Calculated properties

Crystal & Theory & Remark & Thermochemical threshold energy at 0 K [eV] \\
\hline
dissociative electron ionisation of an isolated WF₃Cl molecule giving neutral WF₃, Cl⁺ and 2 outgoing electrons & ωB97M-V//ωB97X-D3(BJ) & not checked against measurements; a ground state's spin is unsure & 16.88 \\
HfCl₃⁻ formation through loss of neutral SiH₃O in DEA to gaseous HfCl₃(OSiH₃) & CCSD(T)//ωB97X-D3(BJ) & not checked against measurements & 4.74 \\